Computed values

r2SCAN+rVV10 run on Fe2NiPt4In (space group Fmmm) (remark: doubtful: it includes the strain energy of another functional's geometry) finished: energy of mixing from Fe3Pt4In and Ni3Pt4In in the Pmmm structure = -35.15 meV/atom